Simulation summary

Ba-Sr-Mg-In compound Ba₄Sr₈Mg₃In (space group I4mm, #107) by r2SCAN+SOC (remark: doubtful: it includes the strain energy of another functional's geometry) => energy relative to the composition-weighted average of BaSr₂Mg and BaSr₂In in their P4mm forms -4.834 meV atom⁻¹